DFT results

Formula	Case	Theory	Remark	Energy to remove that O from the film and insert it into the electrode [eV]
short-circuited TiC(111)/Pca2_1-Hf0.5Zr0.5O2(001)/TiC(111) heterostructure with each electrode terminated by its Ti plane	8 cation planes thick, ordered alloy, rock-salt TiC strained to fit the film, abrupt single-domain model, polarization counted from cubic fluorite, polarized from bottom to top, with one O moved from the film's outermost layer into the electrode at the top interface, one per 79 Å², neutral cell	PBEsol with a finer k-mesh on r2SCAN+rVV10 geometries	the same calculation in r2SCAN+rVV10 missed its lab check; an electrode reconstructed; the defect may be spread over several sites; the film became distorted at an interface	0.39
a shorted capacitor of polar (Pca21) HfO2 (001) between RhAl(110) electrodes	8 cation planes thick, CsCl-type RhAl strained to fit the film, abrupt single-domain model, polarization counted from cubic fluorite, polarized from bottom to top, with one O moved from the film's outermost layer into the electrode at the top interface, one per 79 Å², neutral cell	RPBE on r2SCAN+rVV10 geometries	the same calculation in r2SCAN+rVV10 missed its lab check; an electrode reconstructed	2.88
short-circuited RuO2(100)/Pca2_1-ZrO2(001)/RuO2(100) heterostructure with each electrode terminated by its O plane	8 cation planes thick, rutile RuO2 strained to fit the film, abrupt single-domain model, polarization counted from cubic fluorite, polarized from bottom to top, with one O moved from the film's outermost layer into the electrode at the top interface, one per 80 Å², neutral cell	spin-polarized r2SCAN+rVV10 on geometries relaxed without spin	the same calculation in r2SCAN+rVV10 missed its lab check; an electrode reconstructed; an energy is sensitive to spin; the film's middle turned into the tetragonal phase	4.87
a shorted capacitor of polar (Pca21) ZrO2 (001) between Ir(110) electrodes	8 cation planes thick, fcc Ir strained to fit the film, abrupt single-domain model, polarization counted from cubic fluorite, polarized from bottom to top, with one O moved from the film's outermost layer into the electrode at the top interface, one per 80 Å², neutral cell	RPBE on r2SCAN+rVV10 geometries	the same calculation in r2SCAN+rVV10 missed its lab check; an electrode reconstructed; the defect may be spread over several sites; includes a change in the film far from the defect; includes a slide or shear of the stack	3.64